AuInGeSe4 (I-4) was studied in SevenNet-l3i5 (machine-learned potential), where its E_f equals -0.28 eV per atom.
When CuInSe2 (I-42d) is measured, the formation enthalpy is -200 kJ/mol. CuAu-type copper indium selenide was studied in MS2, where its E_f equals -0.39 eV per atom.
Within HSE06, tetragonal GaAlCo2Ir2FeHf (P-4m2) (1 + 1 superlattice) is found to have an E_f of -0.79 eV per atom.
Within r²SCAN, tetragonal Mg-Ru-Cu-Ag compound Mg4Ru2CuAg (P4/mmm) (3 + 3 superlattice) is found to have an E_f of -0.02 eV per atom.